DFT results

Within r²SCAN, Hf3 N4 Ti1 (#166) is found to have a stiffness matrix element C11 of 498 GPa, a stiffness matrix element C12 of 144 GPa, a stiffness matrix element C13 of 187 GPa, a stiffness matrix element C33 of 463 GPa, a stiffness matrix element C44 of 205 GPa and a stiffness matrix element C14 of -42.8 GPa.

Within r²SCAN, Ge2 S3 Sn1 Y6 (#12) is found to have a stiffness matrix element C46 of -16.2 GPa.

Pt2 Sc2 Zn3 (#12) was studied in r²SCAN, where its stiffness matrix element C46 equals 0.7 GPa.

Ca2 Mn1 O8 Ta2 (#15) was studied in r2SCAN+U, where its stiffness matrix element C11 equals 152 GPa, its stiffness matrix element C12 equals 85.9 GPa, its stiffness matrix element C13 equals 75.8 GPa, its stiffness matrix element C22 equals 158 GPa, its stiffness matrix element C23 equals 112 GPa and its stiffness matrix element C33 equals 251 GPa.

Within r²SCAN, Al3 Cu2 Y2 (#12) is found to have a stiffness matrix element C11 of 145 GPa, a stiffness matrix element C12 of 69.2 GPa, a stiffness matrix element C13 of 41.5 GPa, a stiffness matrix element C22 of 153 GPa, a stiffness matrix element C23 of 73.6 GPa and a stiffness matrix element C33 of 156 GPa.

VPO4·2H2O (P21/c) was studied in r2SCAN+U, where its stiffness matrix element C11 equals 129 GPa, its stiffness matrix element C12 equals 54.5 GPa, its stiffness matrix element C13 equals 31.3 GPa, its stiffness matrix element C22 equals 126 GPa, its stiffness matrix element C23 equals 38.2 GPa and its stiffness matrix element C33 equals 145 GPa.

Ga1 Ta2 (#140) was studied in r²SCAN, where its stiffness matrix element C11 equals 340 GPa, its stiffness matrix element C12 equals 148 GPa, its stiffness matrix element C13 equals 125 GPa, its stiffness matrix element C33 equals 363 GPa, its stiffness matrix element C44 equals 162 GPa and its stiffness matrix element C66 equals 131 GPa.

Within r²SCAN, Ba1 Cu1 O7 V2 (#62) is found to have a stiffness matrix element C11 of 122 GPa, a stiffness matrix element C12 of 35.1 GPa, a stiffness matrix element C13 of 44.3 GPa, a stiffness matrix element C22 of 176 GPa, a stiffness matrix element C23 of 65.9 GPa and a stiffness matrix element C33 of 179 GPa.

Cs2Ti2S9 (R3) was studied in r2SCAN+rVV10, where its stiffness matrix element C15 equals -0.1 GPa.

C1 N1 S2 Ti4 (#164) was studied in r²SCAN, where its stiffness matrix element C11 equals 343 GPa, its stiffness matrix element C12 equals 102 GPa, its stiffness matrix element C13 equals 111 GPa, its stiffness matrix element C33 equals 372 GPa, its stiffness matrix element C44 equals 152 GPa and its stiffness matrix element C14 equals -3.2 GPa.

Within r2SCAN+rVV10, Sn1 Ta2 Te4 (#14) is found to have a stiffness matrix element C46 of 1.9 GPa.

Within r²SCAN, Hf2Ni3P3 (Pnma) is found to have a stiffness matrix element C11 of 307 GPa, a stiffness matrix element C12 of 144 GPa, a stiffness matrix element C13 of 131 GPa, a stiffness matrix element C22 of 304 GPa, a stiffness matrix element C23 of 117 GPa and a stiffness matrix element C33 of 317 GPa.